| Formula | Symmetry | Theory | G_VRH [GPa] | Modulus of elasticity (Hill average) [GPa] | Poisson's ratio (Hill) | Polycrystalline longitudinal sound velocity [km s⁻¹] | Polycrystalline transverse sound velocity [km s⁻¹] |
|---|---|---|---|---|---|---|---|
| YSc2AlN4 | #10 | PBE | 125.8 | 308.1 | 0.225 | 8.746 | 5.211 |